First-principles data

Calculations on RhIn<sub>2</sub> (#189) with PBEsol yield a density of states within about 0.2 eV of the Fermi level of 0.317 states/eV per atom, a shear modulus (Hill average) of 35.69 GPa, a Young's modulus (Hill average) of 97.01 GPa, an elastic constant C11 of 174.6 GPa, an elastic constant C12 of 109.6 GPa and an elastic constant C13 of 99.48 GPa.
With LDA, we obtain for ordered Sn<sub>0.5</sub>Ge<sub>0.25</sub>Si<sub>0.25</sub> (#164) a density of states within about 0.2 eV of the Fermi level of 0.231 states/eV per atom.